Computed values

| compound | space group | system | theory | result |
|---|---|---|---|---|
| SbNbC2 | R3m | - | PBE+D3(BJ) | me* 0.40 m₀ |
| PNbS4 | I-4 | ε_biax = -2% in the (001) plane | SevenNet-l3i5 (machine-learned potential) | strain-induced change in total energy 1.193 meV per atom; average in-plane stress (tensile positive) -0.341 GPa |
| YSc2Ga2N5 | Imm2 | - | DFT (LDA) | me* 0.29 m₀ |
| GaNbCGe | R3m | - | DFT-PBE | average DOS within approximately ±0.2 eV of the Fermi level 0.434 states/eV per atom; mean Fermi velocity ⟨vF⟩ 6.049 10⁵ m/s |